Calculated properties

DFT (PBEsol) gives Ga on the In site (14-fold site) in Ca<sub>4</sub>MgIn<sub>3</sub> in No. 166 (1 of 12 replaced) a ΔE<sub>sub</sub> of 0.23 eV.
r2SCAN+rVV10 predicts that SrAg<sub>2</sub>Te<sub>2</sub>(11-20) surface in No. 164 (d<sub>slab</sub> = 11.6 Å) has an E<sub>surf</sub> of 0.53 J/m2.